Calculated properties

K2LaPuS4 (space group P2/m); r2SCAN+rVV10; electron m* (∥ b): 3.3 m_0; electron eff. mass (7° off the (100) normal): 39 m_0
VCl2F (space group C2/m); r2SCAN+U+rVV10; electron m* (∥ b): 5.5 m_0; electron m* at 14° relative to the c axis: 7.0 m_0; electron eff. mass (14° off the (100) normal): 48 m_0
Rb3CoO2 (space group Pnma); r2SCAN meta-GGA; electron m* (∥ b): 1.3 m_0; electron effective mass along a: 1.7 m_0; electron effective mass along the c axis: 1.9 m_0
Li2CdZrF8 (space group I-4); r2SCAN meta-GGA; in-plane electron effective mass m*ab: 9.5 m_0; electron effective mass along the c axis: 6.3 m_0